- amorphous SiO2 with 4.1 OH/nm², reaction SiMe2(nBu)(NMe2) → SiC8H21N(H)* (in which the surface's O-H bond parts, with what it took from the surface in brackets; SiMe2(nBu)(NMe2) = butyl(dimethylamino)dimethylsilane), 1.45 nm² cell, gas at 10 Pa: transition-state theory on ωB97M-V//r2SCAN+rVV10 (remark: r2SCAN+rVV10 missed its lab check on sticking probabilities; one patch of a glass that a learned potential made; the saddle may be that of another motion; the slab has a lower form) decadic logarithm of the rate coefficient in s⁻¹ for reaction out of the adsorbed state at 250 °C 10.4
- pristine p(2×2)-reconstructed Si(100) with buckled dimers, intact adsorbed hexafluorobutadiene, coverage 0.85 per nm²: r2SCAN on r2SCAN+rVV10 geometries vacuum-level shift upon adsorption (vs. the adsorbate-free surface) 0.82 eV
- amorphous SiO2 capped with amorphous Hf0.5Zr0.5O2, model's 8 Hf atoms bonded to seven O in the amorphous Hf0.5Zr0.5O2 in a stack: PBEsol on HSE06 geometries (remark: atoms' shifts narrowly missed their lab check; one small model of the interface; the frozen core made Hf's shifts 21% too large in test molecules) average initial-state Hf 4f core-level shift relative to the mean binding energy inside the amorphous Hf0.5Zr0.5O2 0.04 eV, initial-state Hf 4f XPS shift (minimum, referenced to the average peak position inside the amorphous Hf0.5Zr0.5O2 film) -0.37 eV, maximum initial-state Hf 4f core-level shift relative to the mean line inside the amorphous Hf0.5Zr0.5O2 0.49 eV
- sapphire (Al2O3), W_{Al}: HSE06 (remark: spin-orbit coupling matters here, and is left out; less sure for a partly filled d or f shell; the host's gap may be too narrow) (0/−) thermodynamic transition level above the valence band edge 7.13 eV, (0/−) thermodynamic transition level below the conduction band edge 0.98 eV, (−/2−) thermodynamic transition level above the valence band edge 7.61 eV, (−/2−) thermodynamic transition level below the conduction band edge 0.50 eV
- AgO⁻ → O⁻ + Ag (gas phase): ωB97M-V//ωB97X-D3(BJ) (remark: not checked against measurements; may be wrong, to judge by measurements) 0 K dissociation energy 1.80 eV
- a Si dangling bond (backed by three N) near the interface of Si3N4 on the polar faces of Al0.25Ga0.75N, 5.1 Å into the amorphous Si3N4 from interface 2, the N face, (000-1), of Al0.25Ga0.75N against Si3N4, total charge 0, reaction: Si• + HF → Si-F + H: r2SCAN + harmonic transition-state theory (remark: one path at one site in one model; a higher saddle may be missing; more than one step, with one saddle converged; only H's modes are counted; no tunnelling; not checked against measurements) k_r,H/k_r,D at 125 °C 1.3, k_r,H/k_r,D at 400 °C 1.4
- clean (0001) surface of β-Si3N4, Si atom (in C3H9Si; bonded to 3 C, and to N of the surface) of the adsorbed product of the step SiMe3(NMe2) → SiMe3* + NMe2*, coverage 0.67 per nm²: PBEsol ΔSCF on r2SCAN+rVV10 geometries (remark: its lab check passed, but had no case like this; the surface is metastable, as it has a lower form; the product may have lower forms) Si 2p3/2 XPS binding energy referred to the vacuum level of the surface before adsorption and calibrated to a single measured peak 106.62 eV, Si 2p3/2 chemical shift referenced to the substrate's own Si 2p3/2 line -0.10 eV
- YRh3Si2 (yttrium rhodium silicide) in No. 74, r2SCAN structure, axes c < a < b: PBEsol areal ballistic conductance for transport normal to the (001) plane 0.148 ×10¹⁵ S/m², areal ballistic conductance for transport normal to the (100) plane 0.294 ×10¹⁵ S/m², areal ballistic conductance for transport normal to the (010) plane 0.145 ×10¹⁵ S/m², areal ballistic conductance for transport normal to the (110) plane 0.255 ×10¹⁵ S/m², areal ballistic conductance for transport normal to the (101) plane 0.220 ×10¹⁵ S/m², areal ballistic conductance for transport normal to the (011) plane 0.150 ×10¹⁵ S/m²
- the reaction CH3C(CH2)N* + O* → CH3C(CH)N* + OH* on Ni(111): rev-vdW-DF2 (remark: not checked against measurements) reaction energy at infinite separation of the adsorbed species 0.19 eV
- bixbyite In2O3 in No. 206, Li_{In}, on the 24d site with 6 O neighbours at a mean 2.19 Å: DD-RSH-CAM (remark: this charge state isn't settled) Li–O nearest-neighbour bond length for charge 0 2.10 Å, off-center displacement of Li (charge state 0) 0.18 Å, Li–O nearest-neighbour bond length for charge -1 1.94 Å, off-center displacement of Li (charge state -1) 0.30 Å, Li–O nearest-neighbour bond length for charge -2 2.13 Å, off-center displacement of Li (charge state -2) 0.10 Å
- the reaction CH3N(C)CH3* → CH3N(C)CH2* + H* on W(110): r2SCAN+rVV10//rev-vdW-DF2 (remark: the same calculation in rev-vdW-DF2 missed its lab check) activation energy (E_a) relative to the adsorbed reactant state 0.69 eV
- Pt5TlP (platinum thallium phosphide) in No. 123, r2SCAN structure: PBEsol areal ballistic conductance for transport normal to the (001) plane 0.310 ×10¹⁵ S/m², areal ballistic conductance for transport normal to the (100) plane 0.238 ×10¹⁵ S/m², areal ballistic conductance for transport normal to the (110) plane 0.258 ×10¹⁵ S/m², areal ballistic conductance for transport normal to the (101) plane 0.287 ×10¹⁵ S/m², areal ballistic conductance for transport normal to the (111) plane 0.283 ×10¹⁵ S/m²
- solid-phase BBr3, molecular crystal, space group P63/m, 2 formula units per primitive cell: PBE0-D4//rev-vdW-DF2 (remark: the same calculation in rev-vdW-DF2 missed its lab check on differences between like compounds; melting and decomposition are ignored; the crystal's vibrations may need more k-points) decadic logarithm of the saturation pressure p_sat in Pa at -100 °C -2.3, decadic logarithm of the saturation pressure p_sat in Pa at -50 °C 1.2, decadic logarithm of the saturation pressure p_sat in Pa at 0 °C 3.3, decadic logarithm of the saturation pressure p_sat in Pa at 25 °C 4.1, sublimation temperature at 1 Torr vapor pressure 243 K
- normal O site near the interface of an amorphous HfO2 film on amorphous InGa3Zn2O8, 3.4 Å into the amorphous HfO2 from interface 1, total charge +1, reaction: O-H → H on another O, sought towards the channel's middle: r²SCAN (remark: one path at one site in one model; an end point may not be fully relaxed; may include a change elsewhere in the stack; the path dips below its end; not checked against measurements) reverse activation energy 0.80 eV, energy change of the reaction (products minus reactants) -0.19 eV
- gas-phase dissociative electron attachment e⁻ + AlH(SiMe3) → AlH + SiMe3⁻: ωB97M-V//ωB97X-D3(BJ) (remark: not checked against measurements) thermochemical onset at 0 K 0.46 eV
- gas-phase ion-pair formation e⁻ + Zn(OH)(iPr-amd) → Zn(iPr-amd)⁺ + OH⁻ + e⁻, iPr-amd: N,N'-diisopropylacetamidinato: PBE0-D3(BJ)//ωB97X-D3(BJ) (remark: not checked against measurements) thermochemical onset at 0 K 8.92 eV